Computed values

With MACE-MPA-0 (machine-learned potential), we obtain for ErCoAgB2 [I-4m2] an isotropic shear modulus μ (Hill approximation) of 27.35 GPa, an E_VRH of 76.96 GPa, an elastic constant C11 of 200.6 GPa, an elastic constant C12 of 115.8 GPa, an elastic constant C13 of 95.05 GPa and an elastic constant C33 of 225.8 GPa.

With DFT-PBE, we obtain for PrCrSe3 [Pnma] a ΔHf of -1.5 eV/atom.

Calculations on L12 ScPt3 [Pm-3m] with AM05 (remark: doubtful) yield a Fermi velocity averaged over the Fermi surface of 3.930 10⁵ m/s.

With HSE06@PBE, we obtain for H2HgSnO4 [Pmc21] a computed energy gap of 1.7 eV.

With PET-MAD-S 1.6 (machine-learned potential), we obtain for tetragonal RbZn2AsS [I-4m2, no. 119] (remark: doubtful: the cell is unstable against strain in DFT) an elastic constant C11 of 78.44 GPa, an elastic constant C12 of 32.41 GPa, an elastic constant C13 of 16.44 GPa, an elastic constant C33 of 100.4 GPa and an elastic constant C44 of -1.87 GPa.

Calculations on tetragonal In3As2Sb [I-4m2, no. 119] with DFT-PBEsol yield a V/N of 30 Å³/atom.

Calculations on a two-dimensional (2D) nanosheet of MoSeTe (on the lattice of HfSeTe) with DFT-HSE06 (remark: doubtful) yield a work function φ of 5.2 eV.

Calculations on trigonal Ga6P5As [P3m1, no. 156] (+2% biaxial strain in the (0001) plane, other dimensions held) with revPBE yield a ΔE vs. the undeformed cell of 9.009 meV per atom and an average in-plane stress (tensile positive) of 3.114 GPa.